Simulation summary

Compound, Symmetry, System, Theory, Remark, Enthalpy of dissolution of the solute from its elemental form [eV]
Ti3Ge, I-4, dilute Sb solute, DFT-r2SCAN, it replaces Ge; with a chemical potential of -2.01 eV for the replaced atom, -1.60
cubic Ta1 W1, Fd-3m, dilute Mo impurity, DFT-r2SCAN, it replaces Ta; with a chemical potential of -0.03 eV for the replaced atom, -0.31
orthorhombic Rh1 Y3, Pnma, dilute Mn impurity, DFT-r2SCAN, it replaces Rh; with a chemical potential of -2.08 eV for the replaced atom, 0.32
hexagonal Al3 Hf5 N1, P63/mcm, dilute Ni impurity, DFT-r2SCAN, it replaces Hf; with a chemical potential of -0.28 eV for the replaced atom, -0.27